{"formula": "V2CrCN2", "sg": "No. 69", "case": "(001)-plane biaxial strain: -0.5%", "xc": "BEEF-vdW", "D(E) averaged from about 0.4 eV below to about 0.4 eV above EF [states/eV per atom]": 0.717, "largest local magnetic moment (spin contribution) [μ_B]": 1.462}
{"formula": "Sn7Ge5", "sg": "No. 8", "xc": "DFT-PBEsol", "D(E) averaged from about 0.4 eV below to about 0.4 eV above EF [states/eV per atom]": 0.425}
{"formula": "ZnRu3Ta8", "sg": "No. 123", "case": "under 4 GPa pressure", "xc": "r2SCAN+SOC", "D(E) averaged from about 0.4 eV below to about 0.4 eV above EF [states/eV per atom]": 0.700}
{"formula": "Mo2W2RuTa", "sg": "No. 139", "case": "in the unit cell of TaTiW2Mo2", "xc": "DFT-PBEsol", "D(E) averaged from about 0.4 eV below to about 0.4 eV above EF [states/eV per atom]": 0.983}
{"formula": "V2CoBaAgNaO8", "sg": "No. 156", "xc": "DFT-r2SCAN", "D(E) averaged from about 0.4 eV below to about 0.4 eV above EF [states/eV per atom]": 0.188, "spin polarization P close to the Fermi level [%]": -100, "largest local magnetic moment (spin contribution) [μ_B]": 2.665}
{"formula": "Ca3Ag2Sn2Sb4", "sg": "P-3m1", "xc": "DFT (LDA)", "D(E) averaged from about 0.4 eV below to about 0.4 eV above EF [states/eV per atom]": 0.171}
{"formula": "WNbC2", "sg": "No. 25", "xc": "rev-vdW-DF2", "D(E) averaged from about 0.4 eV below to about 0.4 eV above EF [states/eV per atom]": 0.533}
{"formula": "AlNiCoTi", "sg": "No. 93", "xc": "MS-PBEl", "D(E) averaged from about 0.4 eV below to about 0.4 eV above EF [states/eV per atom]": 0.800}
{"formula": "SrCu2NiF8", "sg": "P2/m", "xc": "DFT-PBEsol", "remark": "not the ground state", "D(E) averaged from about 0.4 eV below to about 0.4 eV above EF [states/eV per atom]": 0.510, "spin polarization P close to the Fermi level [%]": -82.38, "largest local magnetic moment (spin contribution) [μ_B]": 1.764}
{"formula": "CuAg3Br8", "sg": "No. 166", "xc": "PBEsol+D3(BJ)", "D(E) averaged from about 0.4 eV below to about 0.4 eV above EF [states/eV per atom]": 0.930}
{"formula": "Al5Ag6Ta", "sg": "No. 65", "case": "in the unit cell of TaRu6Al5", "xc": "SCAN+rVV10", "D(E) averaged from about 0.4 eV below to about 0.4 eV above EF [states/eV per atom]": 0.362}
{"formula": "TaNb2ReS8", "sg": "P-6m2", "xc": "MS1", "D(E) averaged from about 0.4 eV below to about 0.4 eV above EF [states/eV per atom]": 0.612}
{"formula": "AlIn5N4As2", "sg": "No. 156", "xc": "DFT-PBEsol", "D(E) averaged from about 0.4 eV below to about 0.4 eV above EF [states/eV per atom]": 0.179}
{"formula": "TiCo6Si4", "sg": "No. 187", "xc": "BEEF-vdW", "D(E) averaged from about 0.4 eV below to about 0.4 eV above EF [states/eV per atom]": 0.761}
{"formula": "V11Mn", "sg": "Immm", "xc": "DFT (LDA)", "D(E) averaged from about 0.4 eV below to about 0.4 eV above EF [states/eV per atom]": 1.450}
{"formula": "V12GeAs3", "sg": "No. 202", "xc": "DFT-r2SCAN", "D(E) averaged from about 0.4 eV below to about 0.4 eV above EF [states/eV per atom]": 0.868}
{"formula": "IrCoTi8", "sg": "No. 11", "case": "sheared by +1.5% between the [001] and [100] axes", "xc": "DFT-r2SCAN", "D(E) averaged from about 0.4 eV below to about 0.4 eV above EF [states/eV per atom]": 1.181, "ΔE vs. the undeformed cell [meV atom⁻¹]": 0.750, "shear stress [GPa]": 1.000}
{"formula": "Hf2Ti3V2N7", "sg": "No. 160", "xc": "DFT-PBEsol", "D(E) averaged from about 0.4 eV below to about 0.4 eV above EF [states/eV per atom]": 0.494}
{"formula": "PdPtS4", "sg": "Pca21", "case": "on the lattice of PdPtSe4", "xc": "r2SCAN-L", "remark": "doubtful: a control may not isolate what it is meant to, or may not be quite as described", "D(E) averaged from about 0.4 eV below to about 0.4 eV above EF [states/eV per atom]": 0.593}
{"formula": "Cr2CdC", "sg": "Cm", "case": "spins up-up-down", "xc": "DFT (LDA)", "D(E) averaged from about 0.4 eV below to about 0.4 eV above EF [states/eV per atom]": 0.855, "ΔE relative to the FM-initialised state [meV per Cr atom]": 0.000}
{"formula": "Lu3Si", "sg": "No. 221", "xc": "DFT-HSE06", "D(E) averaged from about 0.4 eV below to about 0.4 eV above EF [states/eV per atom]": 0.872}
{"formula": "NbZr3Sb2As2", "sg": "No. 187", "xc": "DFT-r2SCAN", "D(E) averaged from about 0.4 eV below to about 0.4 eV above EF [states/eV per atom]": 0.419}
{"formula": "Fe2S3", "sg": "No. 163", "xc": "DFT-HSE06", "D(E) averaged from about 0.4 eV below to about 0.4 eV above EF [states/eV per atom]": 0.042, "spin polarization P close to the Fermi level [%]": 50.53, "largest local magnetic moment (spin contribution) [μ_B]": 1.204, "relative energy vs. the C2/m polymorph [meV atom⁻¹]": 82.57}
{"formula": "AlZnFe2", "sg": "No. 139", "case": "↑↓↑↓ spin stacking of (110) planes", "xc": "BEEF-vdW", "D(E) averaged from about 0.4 eV below to about 0.4 eV above EF [states/eV per atom]": 0.856, "spin polarization P close to the Fermi level [%]": 16.63, "largest local magnetic moment (spin contribution) [μ_B]": 2.177, "total energy with respect to the ferromagnetically initialised solution [meV per Fe atom]": 121.9}